Be at the Cu Σ3 (111)[1-10] symmetric tilt GB (fcc) (one solute per 0.66 nm² of boundary area) was studied in DFT-PBEsol (remark: the same calculation in r2SCAN missed its lab check), where its solute binding energy at the most stable site relative to a substitutional site in bulk Cu, negative if bound equals -0.01 eV.